Simulation summary

Within DFT-r2SCAN, Co3WGe4 (space group #146) is found to have a shear modulus of 64 GPa and a modulus of elasticity in tension of 170 GPa.